We ran DFT-LDA on Zn2CdMgO4 in No. 99 and found that its density of states within about 0.2 eV of the Fermi level is 0.048 states/eV per atom.

When rutile TiO2 in P42/mnm (-1.2% uniaxial strain along [001]) is calculated with revPBE, the calculated smallest direct gap is 1.891 eV. In the lab, unstrained TiO2 (rutile, P42/mnm) shows a smallest direct gap of 3.2 eV.

We ran DFT (PBE) on ZnMgSi2O6 in No. 8 and found that its formation energy is -2.47 eV/atom.

We ran RPBE on HgTm in No. 221 and found that its density of states within about 0.2 eV of the Fermi level is 3.899 states/eV per atom, its mean Fermi velocity is 0.973 10⁵ m/s, its spin polarisation near the Fermi level is -86.91 % and its largest spin moment on one atom is 1.512 μB.

When TiZrSi2 in No. 65 is calculated with DFT-LDA, the formation energy is -0.61 eV/atom.

When Sc4LuN5 in No. 87 is calculated with r2SCAN meta-GGA, the lowest optical phonon at the zone centre (negative if imaginary) is 187.4 cm⁻¹.

When Sn5Sb in No. 8 (shear strain of +3.38% between the [010] and [100] directions) is calculated with DFT (PBE), the mean distance to the nearest neighbour is 3.074 Å, the shortest distance from Sn to its first shell of neighbours is 3.062 Å and the longest distance from Sn to its first shell of neighbours is 3.249 Å.

We ran DFT (PBE) on NbTaV2O8 in No. 71 (uniaxial [001] strain of +1.6%) and found that its volume is 11.3 Å³/atom.